First-principles data

crystal & symmetry & functional & remark & formation energy [eV per atom] \\
\hline
rhombohedral Cu$_{3}$Pt$_{2}$Co$_{2}$ & #160 & r2SCAN+rVV10 & doubtful: it includes the strain energy of another functional's geometry & 0.03 \\